First-principles data

Formula, Method, Remark, "Standard deviation over sites of the lowest single-hop barrier (charge 0, the vacancy moves) [eV]"
an O vacancy in amorphous InGaZnO4 of low density (5.24 g/cm³), DD-PBE0, a learned potential made the glass; not checked against measurements; in r2SCAN it would probably ionise first at most sites; a larger cell would probably lower r2SCAN's barrier at most sites, 0.67